Simulation summary

ordered Ge0.9Si0.1 (I-4m2, No. 119)
functional: mBJ
computed largest spacing between adjacent energy levels near the Fermi level: 0.937 eV
computed energy separation between the highest filled and lowest empty states: 0.937 eV

ordered Ba0.5Ca0.5LiZn (Amm2, No. 38)
functional: SevenNet-0 (machine-learned potential)
B_0: 20 GPa

MoPt, (001) surface slab, about 10 Å thick ({10-10} on the underlying hexagonal axes), with Ir for the outermost Pt
functional: optB86b-vdW
computed energy gap: 0.00 eV

ordered MoSe0.5Te1.5 (P2_1/m, No. 11), neutral tellurium vacancy (site 3 of 3), 24-atom cell
functional: r²SCAN+D3(BJ)
electronic density of states near the Fermi level (within about 0.4 eV): 0.347 states/eV per atom